{"compound": "PdNiIn2", "space_group": "#225", "system": "neutral palladium-on-nickel antisite, 32-atom cell", "method": "HSE06", "density of states within about 0.4 eV of the Fermi energy [states/eV per atom]": 0.305}
{"compound": "CrGe", "system": "slab model of the (10-10) surface, about 12 Å thick", "method": "r²SCAN", "work function [eV]": 4.58}
{"compound": "M-type LuTaO4", "space_group": "C2/c", "system": "Y substituting for Lu, 1 in 4", "method": "r²SCAN", "computed largest gap near EF [eV]": 4.638, "computed energy separation between the highest filled and lowest empty states [eV]": 4.638}
{"compound": "Ni3PtS4", "space_group": "Fmmm", "method": "PET-OMat-S (machine-learned potential)", "volume per atom [Å³/atom]": 16.6}